We ran r2SCAN+rVV10 on VNBr2 (Pmmn) and found that its E_form is -1.0 eV/atom.

When FeGa2 (I4/mmm) is calculated with r2SCAN, the E_form is -0.1 eV/atom.

When TlTaO3 (R-3) is calculated with PBE, the E_form is -2.3 eV/atom.

When LiMn3Co3P4 (P-6m2) is calculated with LDA, the E_form is -0.7 eV/atom.

We ran r2SCAN+U on Ba2CrRuO6 (R-3m) and found that its E_form is -2.4 eV/atom.

We ran r2SCAN+U on SrCo(BO3)2 (R-3) and found that its E_form is -2.3 eV/atom.

When NO2Br (Pnma) is calculated with HSE06+D3, the E_form is 0.0 eV/atom.

We ran r2SCAN on Sm2Rh2Pb (P4/mbm) and found that its E_form is -0.7 eV/atom.

We ran r2SCAN on 2H-gallium phosphide and found that its E_form is -0.5 eV/atom. In the lab, GaP (zincblende, F-43m) shows a formation enthalpy of -102.5 kJ/mol (300 K).

When TlBiF6 (P-6) is calculated with r2SCAN, the E_form is -2.3 eV/atom.

When Ta2NbNi3B3 (Amm2) is calculated with PBE, the E_form is -0.6 eV/atom.

When Tl2Cu3Pd3O8 (C2/c) is calculated with HSE06+D3, the E_form is -0.6 eV/atom.

We ran optB86b-vdW on RhSiI (P4/nmm) and found that its E_form is -0.4 eV/atom.

When Sc3Be2Si4 (P-62m) is calculated with r2SCAN, the E_form is -0.6 eV/atom.

We ran PBE on pyrochroite (Mn(OH)2) (P-3m1) and found that its E_form is -1.1 eV/atom. When it is measured, the formation enthalpy is -695.4 kJ/mol (298 K, precipitate).

We ran PBE on La2Lu4O9 (C2/m) and found that its E_form is -3.4 eV/atom.

We ran r2SCAN+rVV10 on KBaPtAs (Pnma) and found that its E_form is -0.8 eV/atom.

We ran r2SCAN on LiNbCo2 (Fm-3m) and found that its E_form is 0.1 eV/atom.

When Cr4Fe5Ge2 (R-3m) is calculated with PBEsol, the E_form is 0.0 eV/atom.

We ran r2SCAN on K2Ni3S2 (R-3m) and found that its E_form is -0.6 eV/atom.

We ran r2SCAN on Cu2ZnSi (I4/mmm) (spin polarization neglected) and found that its E_form is 0.1 eV/atom.

We ran r2SCAN on ScCrS3 (R-3) and found that its E_form is -1.6 eV/atom.

When iron tetrapolyvanadate (Fe2V4O13) (P4/m) is calculated with r2SCAN+U, the E_form is -2.1 eV/atom.

We ran PBE on Nb2VPt (Ama2) and found that its E_form is -0.4 eV/atom.